Simulation summary

## Ti7CN6 (space group C2/m, monoclinic), neutral Ti vacancy (site 3 of 4), vs. pure elements, 42 atoms/cell
MACE-MPA-0 (machine-learned potential) results
formation energy: 3.58 eV

## Ba3LaRu2O9 (space group P63/mmc), neutral Ru interstitial, 30-atom cell, from the pure elements
PBEsol results
formation energy: 3.24 eV

## In2BiSbTe4 (space group P2/m, monoclinic), neutral Sb vacancy, vs. pure elements, 32 atoms/cell
HSE06 results
remark: doubtful: it includes the strain energy of another functional's geometry
formation energy: 0.10 eV

## Sr2Pd4Sn3As (strontium palladium tin arsenide) (space group P-4m2, tetragonal), neutral native Sr interstitial, vs. pure elements, 30 atoms/cell
MACE-MPA-0 (machine-learned potential) results
remark: doubtful: a label or description may not fit the structure that was computed
formation energy: 2.09 eV

## Ti2Ge (titanium germanide) (space group P4/nmm, tetragonal), neutral Ti vacancy (8-fold site), Ti-rich limit, 24-atom supercell
TM results
remark: doubtful: it includes the strain energy of another functional's geometry
formation energy: 1.81 eV

## Sc5In3N8 (space group P2/m), neutral In vacancy (site 2 of 2), 32-atom cell, from the pure elements
PBEsol results
formation energy: 4.83 eV

## Hf3TaN4 (hafnium tantalum nitride) (space group Pmm2, orthorhombic), neutral Ta vacancy, vs. pure elements, 32 atoms/cell
r2SCAN results
formation energy: 1.95 eV

## Y2IrNi intermetallic (space group P4/mmm, tetragonal), neutral Ir-on-Y antisite defect, vs. pure elements, 32 atoms/cell
PBEsol results
formation energy: 2.46 eV

## AsP5, neutral P-on-As antisite defect in a sheet, As-rich limit, 30-atom supercell
PBEsol results
formation energy: -0.30 eV

## Hf2MoGa5 intermetallic (space group I4/mmm, tetragonal), neutral interstitial N atom, vs. pure elements, 32 atoms/cell
r2SCAN results
formation energy: 0.23 eV

## Mg7TiH16 (magnesium titanium hydride) (space group Fm-3m, cubic), neutral Mg vacancy (site 2 of 2), vs. pure elements, 24 atoms/cell
SevenNet-0 (machine-learned potential) results
formation energy: 0.70 eV

## antimony phosphide (space group R3m, rhombohedral), neutral Sb vacancy, Sb-rich limit, 32-atom supercell
MS0 results
remark: doubtful: it includes the strain energy of another functional's geometry
formation energy: 1.54 eV

## ordered Sn0.25Ge0.75 (space group R3m, rhombohedral), neutral Ge vacancy (site 4 of 6), Ge-rich limit, 32-atom supercell
r²SCAN+rVV10 results
formation energy: 2.59 eV

## Ni8Ge (space group I4/mmm), neutral H interstitial, 27-atom cell, Ge-rich
PBEsol results
formation energy: -0.24 eV

## Zr3Mn8Ga intermetallic (space group P3m1, trigonal), neutral Zr vacancy (next to 1 Ga, 12 Mn and 3 Zr), vs. pure elements, 36 atoms/cell
PET-OMat-S (machine-learned potential) results
formation energy: 3.53 eV

## ZnPS3, neutral P vacancy in a sheet, vs. pure elements, 30 atoms/cell
r2SCAN results
formation energy: 2.44 eV

## LaRh4Ge2 (lanthanum rhodium germanide) (space group P42/mnm, tetragonal), neutral Rh vacancy, vs. pure elements, 28 atoms/cell
r2SCAN results
formation energy: 1.89 eV

## SrCaSn intermetallic (space group P31m, trigonal), neutral native Sr interstitial, vs. pure elements, 27 atoms/cell
HSE06 results
remark: doubtful: it includes the strain energy of another functional's geometry
formation energy: 3.43 eV

## Ag4Cu3 intermetallic (space group R-3m, rhombohedral), neutral Ag vacancy (next to 9 Ag and 3 Cu), Ag-rich limit, 28-atom supercell
r²SCAN+SOC results
remark: doubtful: it includes the strain energy of another functional's geometry
formation energy: 0.75 eV

## Si6C5Ge (space group Pm, monoclinic), neutral C vacancy (site 4 of 5), vs. pure elements, 24 atoms/cell
r2SCAN results
formation energy: 3.35 eV

## Ti3Se5 (space group P-1), neutral Ti vacancy (site 3 of 4), 32-atom cell, Ti-rich
r2SCAN results
formation energy: 3.49 eV

## ScIn2CrS6 (scandium indium chromium sulfide) (space group R3, rhombohedral), neutral interstitial Li atom, vs. pure elements, 40 atoms/cell
r²SCAN+rVV10 results
formation energy: -1.22 eV

## ordered In0.25Ga0.75P (space group P-4m2, tetragonal), neutral Ga-on-In antisite defect, vs. pure elements, 32 atoms/cell
AM05 results
remark: doubtful: it includes the strain energy of another functional's geometry
formation energy: -0.47 eV

## Ca2RhAu3Ga4 (space group P-4m2), neutral Rh-on-Au antisite (4-fold site), 30-atom cell, from the pure elements
PBEsol results
formation energy: -0.63 eV